compound; space group; case; theory; cell length a [Å]; lattice parameter c [Å]; ⟨dNN⟩ (dopant site, 4-fold coordination) [Å]; atomic volume change ΔΩ/Ω0 [%]
Al₂Ga₄PAs₅; R3; substitutional Sb on the P site (Sb(P)), 1 out of 4; DFT-r2SCAN; 6.913; 19.74; 2.593; 1.501